According to scalar-relativistic PBE0, the S–Nb pair (neutral atoms, isolated) (lowest state found, impact parameter b = 0, vs. Ecm) (remark: not checked against measurements) has a distance of closest approach (at 1000 eV) of 0.535 Å and a distance of closest approach (at 3000 eV) of 0.3636 Å.

According to scalar-relativistic LDA, an isolated pair of neutral B and Ba atoms (lowest electronic state found, head-on collision, by centre-of-mass energy) (remark: not checked against measurements) has a distance of closest approach (at 1000 eV) of 0.4144 Å and a distance of closest approach (at 3000 eV) of 0.2603 Å.